First-principles data

| formula | case | method | remark | result |
|---|---|---|---|---|
| the reaction HCOOH* → COOH* + H* on Ru(0001) precovered with 9.8 O per nm² | 1.02 nm² cell | r2SCAN+rVV10//rev-vdW-DF2 | not checked against measurements | reaction energy (each species adsorbed separately) 0.17 eV |
| hydroxylated HfO2(-111) of the monoclinic phase, with 2.3 terminal and 2.3 bridging OH groups per nm² | reaction O-H* + SiH(NMe2)3 → O-SiH(NMe2)2* + HNMe2 (first ligand exchange), lateral cell size 1.31 nm² | RPBE//r2SCAN+rVV10 | not checked against measurements; other bonds change too | reaction energy (from the separated reactants to the separated products) 0.21 eV |
| AlH(CH3)2* → AlH(CH3)* + CH3* step on Al-terminated θ-CuAl2(001) at a pre-coverage of 2.2 Me2NCH2CH(Me)O per nm² | 1.83 nm² cell, dmap: 1-dimethylamino-2-propoxide | RPBE//rev-vdW-DF2 | this method puts whole depositions too far uphill; the layer rearranges into a higher form than its reference, and a lower one may exist; the surface itself rearranges | reaction energy (each species adsorbed separately) 0.01 eV |
| decomposition of CH3CCCCH2* to CH3CC* + CH2C* on the (110) face of RhAl terminated by both aluminum and rhodium and carrying 15.8 Al adatoms per square nanometer | lateral cell area: 1.01 nm² | optB88-vdW//rev-vdW-DF2 | not checked against measurements; the surface itself rearranges | reaction energy (each species adsorbed separately) -0.07 eV |
| clean GaSb(110) surface | etch step (*Sb)2(*SbCl)GaCl → the surface without it + GaCl(g) (GaCl leaving; once the site has reacted with 1 Cl2), A = 1.58 nm² per surface cell | rev-vdW-DF2//r2SCAN+rVV10 | not checked against measurements; it's only for a move to another site | reaction energy (to the adsorbed products, before desorption) 0.59 eV |
| elementary step *SiClI3 → *SiClI2 + *I on tetragonal-phase MoSi2(110) with mixed Mo/Si termination | - | optB88-vdW//rev-vdW-DF2 | not checked against measurements | reaction energy (each species adsorbed separately) -0.76 eV |
| reaction Rh(cod)(Cp)* + O* → Rh(Cp)* + cyclo[CH(O)CH2CH2CHCHCH2CH2CH]* on Rh(211) | cod: 1,5-cyclooctadiene | optB88-vdW//rev-vdW-DF2 | this method puts whole depositions too far uphill; an adsorbate's ring lies on the surface, and has nearly left its metal | reaction energy (each species adsorbed separately) -0.77 eV |
| cleavage of hydrogen from surface-bound CH3NH2, with CH2NH2 and H both staying adsorbed, on Mo5Si3(110) terminated by silicon | - | RPBE//rev-vdW-DF2 | not checked against measurements | reaction energy (each species adsorbed separately) 0.01 eV |
| SiH3Cl(ads) → SiH2Cl(ads) + H(ads) on C54 TiSi2(111) (Si termination, CH3CH(CH3)O precoverage 4.4 nm⁻²) | lateral cell area: 1.36 nm² | optB88-vdW//rev-vdW-DF2 | not checked against measurements; the surface itself rearranges; the layer rearranges into a lower form than its reference; an adsorbed state may be short-lived; the layer rearranges into a higher form than its reference, and a lower one may exist; the layer has a lower arrangement that the search missed; the search may have missed a lower arrangement of the layer | reaction energy (each species adsorbed separately) 0.43 eV |
| SiI3OCH(CH3)2* fragmentation step giving CH3CH(CH3)O* + SiI3* on a Ti5Si3(0001) slab with an Si/Ti mixed termination | - | optB88-vdW//rev-vdW-DF2 | not checked against measurements; the program warned about an electronic state; an adsorbate has partly split | reaction energy (each species adsorbed separately) -1.97 eV |
| decomposition of *CH3OH to *CH3 and *OH on CO-modified Ir(111) (CO coverage 7.8 nm⁻²) | lateral cell area: 1.03 nm² | rev-vdW-DF2 | not checked against measurements; the layer rearranges into a higher form than its reference, and a lower one may exist | reaction energy (each species adsorbed separately) 0.35 eV |
| diamond(111):H | reaction Cl(g) + H* → HCl(g) (abstraction by a radical) at a surface C atom, lateral cell area of 0.88 nm² | HSE06-D3(BJ)//r2SCAN+rVV10 | not checked against measurements | reaction energy (from the separated reactants to the separated products) -0.10 eV |
| monoclinic ZrO2(-111) hydroxylated to 4.5 bridging OH/nm² | reaction O-H* + MgCp2 → O-Mg(C5H5)* + CpH (first ligand exchange), lateral cell size 1.33 nm² | HSE06-D3(BJ)//r2SCAN+rVV10 | not checked against measurements | reaction energy (from the separated reactants to the separated products) -0.72 eV; reaction energy (from the separated reactants to the separated products, at the best site found) -1.61 eV; reaction energy (from the separated reactants to the adsorbed products, before desorption) -1.67 eV; desorption energy of the gaseous product 0.96 eV |
| elementary step Al(C2H5)3F* + RuF4* → Al(C2H5)2F* + Ru(C2H5)F4* on Al/Ru-terminated RuAl(110) | - | RPBE//rev-vdW-DF2 | this method puts whole depositions too far uphill; a bond is so stretched that an adsorbate may be little more than its pieces | reaction energy (each species adsorbed separately) -0.64 eV |
| the reaction Mo((CH3)3CN)2(NH3)* → Mo((CH3)3CNH)((CH3)3CN)(NH2)* on Mo/N-terminated β-Mo2N(001) | - | optB88-vdW//rev-vdW-DF2 | this method puts whole depositions too far uphill; the program warned about an electronic state | reaction energy (each species adsorbed separately) -0.46 eV |
| amorphous Ta2O5 with 4.7 OH/nm² | reaction O-H* + O-AlEt2* → (O)2AlEt* + C2H6 (later ligand exchange; following O-H* + AlEt3 → O-AlEt2* + C2H6; the grafted Al is bonded to one O and one OH of the surface), lateral cell area of 1.27 nm² | ωB97M-V//r2SCAN+rVV10 | not checked against measurements; one patch of a glass that a learned potential made | reaction energy (to the separated products) -0.27 eV; reaction energy (to the separated products, at the best site found) -0.74 eV; reaction energy (to the adsorbed products, before desorption) -0.61 eV; desorption energy of the gaseous product 0.34 eV |